Formula & Space group & Functional & Remark & Energy of mixing from LaTeF and YTeF in the R-3m structure [meV/atom] \\
\hline
La3YTe4F4 & P2/m & PBEsol & doubtful: the cell and its end members may not have kept one structure & 42.49 \\